Computed values

rev-vdW-DF2 on r²SCAN+rVV10 geometries predicts that the reaction Si-C + HF → Si-F + H-C of one molecule with one Si-C bond in Si42C10O64 model of amorphous silicon oxycarbide containing 9 at.% carbon and no hydrogen (at the bond with the lowest-energy activated complex found) (remark: barely checked against measurements; the glass is a bond-switching model; probably about 0.2 eV too low, to judge by coupled cluster on molecules) has an activation energy relative to the molecule's lowest-energy state next to the bond of 1.31 eV. RPBE//r²SCAN+rVV10 gives the reaction Ge2H5* → GeH2* + GeH3* (decomposition of an adsorbed fragment; the group's GeH3 moves to a surface Si atom that is bonded to its site, and its Ge atom bonds to a surface Si atom that is bonded to its site) at neighbouring atoms of two dimers in one row (Si-Ge2H5 and Si-H) on clean Si(001)-(2×1) apart from the reaction site (surface cell area 2.36 nm²) (remark: r2SCAN+rVV10 missed its lab check on barriers; a state with two lone dangling bonds may have a lower, spin-polarized form) a reaction barrier of 0.50 eV and an activation energy of the reverse reaction of 0.33 eV. r²SCAN+rVV10 predicts that the reaction H2S → SH* + H* (dissociative adsorption) on Mo(110)-(2×1)-O surface (0.5 ML, threefold hollow sites) (surface cell area 1.12 nm²) (remark: this method missed its lab check on barriers) has a transition-state energy relative to the adsorbed state of 0.21 eV, an apparent activation energy (TS relative to the separated reactants) of -0.60 eV and an activation energy of the reverse reaction of 0.77 eV. r²SCAN+rVV10 predicts that the etch step (*N)2(*NH)GeF + HCl(g) → (*N)2GeClF···*NH2 (HCl adding across the Ge-N back bond (to *NH); Ge in place of the reacting Si atom) on NH2/NH-terminated β-Si3N4(0001) (6.0 NH2/nm², 6.0 NH/nm²) (1.50 nm² supercell) (remark: this method missed its lab check on barriers; a higher saddle may lie on the way; a proton is already shared or passed in the adsorbed state) has an intrinsic activation barrier (referenced to the adsorbed reactants) of 1.22 eV.